Relaxed structures from a DFT study of one Pb atom on free-standing monolayer 1H-MoS2 with three empty S columns about one ring

They can include metastable forms and reference structures, such as a clean host or a free molecule. Learned potentials proposed many of the starting structures, and made any amorphous part.

A slab (Mo27PbS48), relaxed in r2SCAN+rVV10:
76
Lattice="14.2758 8.2421 0 -14.2758 8.2421 0 0 0 17" pbc="T T F"
S 0.041 3.394 6.481
S -3.115 3.54 6.52
S 3.143 3.598 6.501
S -6.367 3.676 6.517
S 6.361 3.679 6.512
S -1.578 6.318 6.521
S -4.78 6.385 6.517
S 1.587 6.355 6.516
S 4.778 6.418 6.513
S -8.041 6.458 6.522
S 8.016 6.451 6.521
S -11.407 6.586 6.457
S -3.169 9.138 6.512
S -0.005 9.136 6.511
S -9.65 9.201 6.511
S -6.37 9.165 6.512
S 3.154 9.176 6.512
S 6.356 9.19 6.518
S 9.653 9.171 6.52
S -4.711 11.933 6.516
S -1.544 11.963 6.5
S 1.483 11.999 6.51
S 4.663 11.977 6.522
S -2.919 14.752 6.48
Mo -3.002 1.733 8.049
Mo -12.994 7.502 7.988
Mo -1.329 15.473 8.049
Mo 0.212 1.657 8.052
Mo 3.024 1.821 8.053
Mo -1.535 4.439 8.06
Mo -4.749 4.542 8.061
Mo 1.57 4.487 8.059
Mo -7.995 4.616 8.059
Mo 4.762 4.575 8.06
Mo 7.972 4.603 8.061
Mo -6.395 7.331 8.063
Mo -3.173 7.284 8.063
Mo 0 7.28 8.061
Mo 3.172 7.32 8.062
Mo 6.382 7.348 8.063
Mo -9.698 7.393 8.051
Mo 9.665 7.353 8.06
Mo -7.967 10.088 8.062
Mo -4.753 10.078 8.062
Mo -1.581 10.073 8.059
Mo 1.556 10.098 8.061
Mo 4.73 10.116 8.062
Mo 7.968 10.084 8.061
Mo -3.101 12.882 8.058
Mo 3.024 12.944 8.05
Mo -0.065 12.954 8.051
S 0.044 3.384 9.64
S -3.111 3.536 9.587
S 3.146 3.598 9.607
S -6.37 3.678 9.604
S 6.361 3.68 9.608
S -1.576 6.316 9.602
S -4.781 6.384 9.607
S 1.586 6.353 9.607
S 4.778 6.416 9.61
S -8.053 6.46 9.595
S 8.019 6.45 9.602
S -11.471 6.622 9.594
S -3.167 9.139 9.61
S -0.006 9.136 9.608
S -9.65 9.192 9.596
S -6.371 9.166 9.612
S 3.152 9.177 9.611
S 6.356 9.191 9.607
S 9.658 9.168 9.588
S -4.709 11.935 9.607
S -1.543 11.962 9.606
S 1.49 12.004 9.595
S 4.655 11.986 9.594
S -2.906 14.756 9.639
Pb 14.186 8.291 10.543

A slab (Mo27PbS48), relaxed in r2SCAN+rVV10:
76
Lattice="14.2758 8.2421 0 -14.2758 8.2421 0 0 0 17" pbc="T T F"
S -0.028 3.317 6.465
S -3.153 3.55 6.489
S 3.122 3.504 6.509
S -1.581 6.303 6.508
S 1.57 6.281 6.508
S -7.991 6.423 6.5
S -4.766 6.388 6.497
S 4.759 6.362 6.502
S 8.006 6.427 6.509
S 11.368 6.576 6.469
S -9.628 9.144 6.495
S -3.148 9.15 6.503
S -0.001 9.117 6.502
S 3.146 9.125 6.502
S 6.341 9.143 6.497
S -6.347 9.164 6.502
S 9.604 9.164 6.49
S -7.915 11.894 6.502
S 4.698 11.92 6.5
S 7.907 11.897 6.495
S -4.674 11.952 6.51
S -1.493 11.998 6.511
S 1.522 11.979 6.496
S 2.958 14.757 6.472
Mo -0.232 1.534 8.023
Mo -1.571 4.414 8.044
Mo 1.54 4.391 8.043
Mo -4.764 4.543 8.046
Mo 4.745 4.517 8.048
Mo -0.002 7.247 8.047
Mo -9.625 7.328 8.044
Mo -6.367 7.321 8.048
Mo -3.163 7.284 8.049
Mo 3.154 7.261 8.049
Mo 6.365 7.308 8.05
Mo 9.646 7.362 8.046
Mo 12.805 7.645 8.026
Mo -11.24 9.911 8.035
Mo 11.19 10.001 8.043
Mo -7.959 10.06 8.047
Mo -1.558 10.084 8.049
Mo 1.565 10.074 8.047
Mo 4.733 10.064 8.047
Mo 7.939 10.064 8.046
Mo -6.297 12.83 8.049
Mo 6.304 12.824 8.044
Mo -3.053 12.923 8.046
Mo 3.097 12.883 8.044
Mo 0.052 12.991 8.037
Mo 1.468 15.62 8.043
Mo -4.73 10.088 8.05
S -0.037 3.288 9.604
S 3.116 3.498 9.57
S -3.154 3.556 9.594
S -1.58 6.298 9.586
S 1.567 6.276 9.586
S -7.994 6.422 9.591
S -4.767 6.385 9.597
S 4.759 6.361 9.597
S 8.009 6.428 9.588
S 11.386 6.596 9.608
S -9.63 9.14 9.587
S -3.147 9.149 9.597
S 0 9.116 9.593
S 3.146 9.127 9.594
S 6.342 9.146 9.597
S -6.349 9.164 9.595
S 9.598 9.163 9.595
S -7.914 11.893 9.594
S 4.698 11.923 9.59
S 7.906 11.898 9.593
S -4.671 11.955 9.587
S -1.49 12.004 9.571
S 1.526 11.982 9.587
S 2.964 14.753 9.629
Pb 0.168 16.362 10.535

A slab (Mo27PbS48), relaxed in r2SCAN+rVV10:
76
Lattice="14.2758 8.2421 0 -14.2758 8.2421 0 0 0 17" pbc="T T F"
Pb 0.082 0.056 6.458
S -0.056 3.381 7.362
S 3.097 3.536 7.412
S -3.158 3.596 7.394
S -6.374 3.679 7.391
S 6.357 3.677 7.395
S 1.563 6.314 7.398
S -8.031 6.449 7.397
S -4.79 6.415 7.389
S -1.598 6.351 7.393
S 4.768 6.383 7.392
S 8.04 6.459 7.405
S 11.457 6.621 7.404
S -0.007 9.134 7.391
S 3.154 9.137 7.389
S -9.671 9.168 7.411
S -6.369 9.19 7.392
S -3.165 9.176 7.388
S 6.358 9.165 7.387
S 9.638 9.191 7.404
S 4.696 11.934 7.391
S -4.668 11.985 7.405
S -1.504 12.002 7.403
S 1.53 11.96 7.391
S 2.895 14.754 7.36
Mo -3.038 1.819 8.949
Mo 1.522 4.438 8.941
Mo -1.583 4.486 8.943
Mo 4.736 4.541 8.938
Mo -4.775 4.574 8.939
Mo 7.982 4.615 8.941
Mo -6.394 7.347 8.936
Mo -3.184 7.319 8.937
Mo -0.013 7.279 8.939
Mo 3.16 7.283 8.937
Mo 6.382 7.33 8.936
Mo -9.677 7.352 8.938
Mo 9.685 7.392 8.949
Mo -7.98 10.083 8.938
Mo -4.743 10.115 8.936
Mo -1.569 10.097 8.938
Mo 1.568 10.072 8.939
Mo 4.74 10.077 8.936
Mo 7.954 10.087 8.938
Mo 6.291 12.844 8.937
Mo -3.037 12.943 8.948
Mo 3.088 12.881 8.94
Mo 0.051 12.954 8.945
Mo 1.314 15.469 8.949
Mo -0.226 1.655 8.952
Mo 2.989 1.732 8.951
Mo 12.979 7.5 9.01
S -0.053 3.394 10.52
S 3.103 3.539 10.48
S -3.157 3.597 10.499
S 6.354 3.675 10.483
S 1.566 6.317 10.479
S -8.028 6.449 10.478
S -4.791 6.417 10.487
S -1.6 6.355 10.484
S 4.768 6.384 10.482
S 8.028 6.457 10.477
S 11.395 6.586 10.542
S -0.008 9.136 10.488
S 3.156 9.137 10.486
S -9.665 9.169 10.479
S -6.369 9.189 10.481
S -3.167 9.176 10.487
S 6.356 9.164 10.486
S 9.636 9.2 10.489
S 4.698 11.932 10.482
S 7.901 11.92 10.487
S -4.675 11.976 10.477
S -1.495 11.999 10.488
S 1.531 11.963 10.497
S 2.908 14.75 10.518

A slab (Mo27PbS48), relaxed in r2SCAN+rVV10:
76
Lattice="14.2758 8.2421 0 -14.2758 8.2421 0 0 0 17" pbc="T T F"
Pb 0.007 0.196 6.466
S -0.013 3.431 7.37
S -3.133 3.571 7.412
S 3.103 3.575 7.412
S -6.378 3.683 7.406
S 6.344 3.683 7.406
S -1.599 6.347 7.409
S -4.797 6.402 7.405
S 1.567 6.351 7.408
S 4.763 6.404 7.404
S -8.055 6.461 7.413
S 8.019 6.46 7.412
S -0.017 9.139 7.406
S -9.686 9.192 7.429
S -6.386 9.182 7.403
S -3.182 9.16 7.402
S 3.148 9.163 7.401
S 6.351 9.184 7.402
S 9.653 9.19 7.427
S -4.703 11.963 7.411
S -1.54 11.972 7.405
S 1.503 11.975 7.405
S 4.666 11.967 7.412
S -2.87 14.802 7.39
S 2.829 14.81 7.397
Mo -6.408 7.342 8.95
Mo 6.374 7.344 8.948
Mo 4.728 10.102 8.949
Mo 7.956 10.092 8.95
Mo 0.001 1.704 8.955
Mo -2.998 1.789 8.963
Mo 2.964 1.796 8.964
Mo -1.568 4.481 8.955
Mo 1.537 4.486 8.955
Mo -4.767 4.559 8.952
Mo 4.735 4.562 8.952
Mo 7.964 4.615 8.951
Mo -3.192 7.307 8.952
Mo -0.017 7.289 8.955
Mo 3.159 7.31 8.951
Mo -9.702 7.38 8.956
Mo 9.667 7.377 8.953
Mo -7.99 10.092 8.951
Mo -4.763 10.1 8.95
Mo -1.589 10.085 8.953
Mo 1.554 10.086 8.953
Mo -3.076 12.913 8.953
Mo -0.02 12.932 8.956
Mo 3.038 12.917 8.955
Mo 6.277 12.858 8.951
Mo -1.255 15.508 8.971
Mo 1.212 15.519 8.981
S -0.013 3.424 10.528
S -3.138 3.57 10.503
S 3.107 3.575 10.505
S -6.378 3.681 10.497
S 6.345 3.682 10.498
S -1.601 6.35 10.499
S -4.798 6.402 10.497
S 1.569 6.353 10.499
S 4.765 6.405 10.497
S -8.049 6.46 10.49
S 8.015 6.46 10.489
S -0.017 9.141 10.504
S -9.68 9.194 10.491
S -6.385 9.181 10.498
S -3.185 9.161 10.502
S 3.151 9.164 10.501
S 6.352 9.183 10.496
S 9.645 9.19 10.488
S -4.705 11.961 10.49
S -1.536 11.977 10.51
S 1.498 11.979 10.509
S 4.669 11.963 10.49
S -2.896 14.798 10.53
S 2.862 14.8 10.534
